First-principles data

At the r2SCAN+rVV10 level, LuOBr (P4/nmm) shows a formation energy of -3.18 eV/atom. According to r2SCAN+U, hollandite Cr₄KO₈ has a volume of 10.8 Å³/atom. According to r2SCAN+U, Ag2CrF6 (C2) (remark: the magnetic order is undecided) has a magnetic moment of 0.22 μB/atom. At the r2SCAN level, NdLi₃As₂ (P3̄m1) shows a formation energy of -1.16 eV/atom. According to r2SCAN+U, FeRbO₂ (R3̄m) has a magnetic moment of 0.00 μB/atom. At the r2SCAN+rVV10 level, Os₂La₂I (P3̄m1) shows a volume of 30.2 Å³/atom. When GeF2 (P212121) is measured, the formation enthalpy is -2.2745 eV/atom (298 K). At the r2SCAN+rVV10 level, GeF₂ (Pbcn) shows a formation energy of -2.18 eV/atom. According to r2SCAN, Be2(SO4)F2 (C2) has a density of 2.64 g/cm³, an energy above competing phases of 4 meV/atom and a cohesive energy of 5.11 eV/atom. According to r2SCAN, Li5V3O8 (R-3m) has a formation energy of -2.52 eV/atom. In the lab, AlPO4 (trigonal, P3121) shows a density of 2.56 g/cm³ (single crystal, 298 K). According to PBE, AlPO4 (C2) has a density of 1.90 g/cm³, an energy above competing phases of 15 meV/atom and a cohesive energy of 5.85 eV/atom. At the r2SCAN+rVV10 level, BiTh₂ (P4/nmm) shows a shear modulus of 22 GPa and a Young's modulus of 61 GPa. At the r2SCAN+rVV10 level, CrOF (P3̄) shows a formation energy of -2.71 eV/atom.